First-principles data

| Formula | Symmetry | Theory | Result |
|---|---|---|---|
| Cr2NbSbO8 | Imm2 | r2SCAN | theoretical least direct gap 1.68 eV |
| LiAl(CN2)2 | C2/c | r2SCAN | density 2.40 g/cm³; energy above competing phases 16 meV/atom; cohesive energy 5.58 eV/atom |
| Cr2O3(AsO4) | P1 | r²SCAN+U | magnetic moment 0.0 μB per atom |
| LuScBe2Ga2 | P-6m2 | r2SCAN | formation energy -0.5 eV per atom |